r2SCAN+rVV10 gives a gain peak (mostly the O-H stretch of weakly hydrogen-bonded OH bonded to Si; the lower in wavenumber of 2 such) in the infrared difference spectrum (after less before, reacting groups only, field normal to the surface, 20 cm-1 line width) of the step La-O-H* + HfCl4 → La-O-HfCl3* + HCl (earlier: LaCp3 binds at O-H and loses Cp as CpH, then H2O replaces the grafted group's Cp with OH, releasing CpH (twice)) on α-cristobalite SiO2(101) with 4.9 single silanols per nm² (1.6 nm² cell) (remark: such values missed their lab check in r2SCAN+rVV10; other bonds also changed, which the equation doesn't show; the product may have lower forms) a harmonic frequency of 3690 cm-1.